| compound | space group | system | functional | result |
|---|---|---|---|---|
| BaLuGaO2Se2 | Pnma | - | r²SCAN+rVV10 | energy of formation -2.31 eV per atom |
| ThRu2Si2 | I4/mmm | - | r²SCAN | mean energy of a set of vacancies 2.95 eV |
| Re4OsN(0001) slab | P-6m2 | - | r²SCAN | surface energy 1.53 J/m² |
| ZrTaS4 | P2/m | - | rev-vdW-DF2 | net moment 0.00 μB per atom |
| AlP | P6cc | - | r²SCAN | energy above competing phases 156 meV/atom |
| VAsO4 | P2_1/m | - | r²SCAN | density 3.34 g/cm³; energy above competing phases 44 meV/atom; cohesive energy 5.08 eV/atom |
| MnHfTi4O12 | Cmmm | - | r²SCAN+U | energy of formation -3.12 eV per atom |
| Sc6B8NCl | R3m | - | r²SCAN | density 3.76 g/cm³; energy above competing phases 43 meV/atom; cohesive energy 6.12 eV/atom; states at Fermi level 0.28 per eV per atom |
| FeIrSn | F-43m | - | r²SCAN | energy of formation -0.12 eV per atom |
| CdGaSbS | R3m | - | r²SCAN+rVV10 | net moment 0.00 μB per atom |
| Al3C | R-3m | - | r²SCAN | density 2.90 g/cm³; energy above competing phases 119 meV/atom; cohesive energy 4.62 eV/atom; states at Fermi level 0.25 per eV per atom |
| TaNiPd2(001) slab | I4/mmm | spin-restricted | r²SCAN | surface energy 2.38 J/m² |